Calculated properties

* BaLi4As2 (space group R-3m), on the lattice of BaLi4Sb2: SCAN+rVV10 calculated band-gap energy 1.2 eV
* La2C2As4ClF (space group Pm, No. 6): SCAN calculated band-gap energy 0.5 eV